DFT results

Task: estimate the r²SCAN result for Mg3MnPt4 (No. 51).
Answer: average volume per atom 15.3 A^3/atom